The (100) surface of GeS2 in I-4 was studied in r²SCAN+rVV10, where its E_surf equals 0.44 J/m2.
monoclinic Hf10Ge9TeO40 in C2 was studied in r2SCAN, where its formation energy equals -2.75 eV/atom.
Within r²SCAN+U+rVV10, rhombohedral Cu3CsO2 in R-3m is found to have a calculated smallest valence-to-conduction band separation at the same k-point of 1.96 eV.
Within r2SCAN, KBaSr2CdAsS3 in Pm is found to have a volume per atom of 29.8 Å³/atom.
orthorhombic Co7Mg4Ge in Amm2 was studied in r2SCAN, where its net magnetic moment μ equals 0.92 μ_B/atom.
hexagonal Fe4TaSc in P-6m2 was studied in r2SCAN, where its theoretical density equals 8.90 g/cm^3, its formation energy with respect to competing phases equals 13 meV atom⁻¹, its atomization energy per atom equals 5.23 eV/atom and its total density of states (TDOS) at E_F equals 0.53 per eV per atom.
CsNiV3O9 in P-6c2 was studied in r2SCAN (remark: the magnetic order is undecided), where its maximum local moment m_max equals 1.62 Bohr magnetons, its μ_0M equals 0.10 T and its E(lowest non-FM order) − E(FM) equals 0.0 meV per magnetic atom.
tetragonal HgTa14Te2Se2 in P-4m2 was studied in r²SCAN+rVV10, where its net magnetic moment μ equals 0.00 μ_B/atom.
The (11-1) surface plane of monoclinic Lu7TlGe4O20 in Pc was studied in r2SCAN, where its E_surf equals 1.15 J/m2.
tetragonal PtFe2 in P4/mmm was studied in r2SCAN, where its bulk elastic modulus equals 199 GPa.
Within HSE06+D3, monoclinic UPb2O5 in C2/c is found to have a formation energy of -2.16 eV/atom.
orthorhombic Ir2Ni10Y3Ca2 in Imm2 was studied in r2SCAN, where its net magnetic moment μ equals 0.00 μ_B/atom.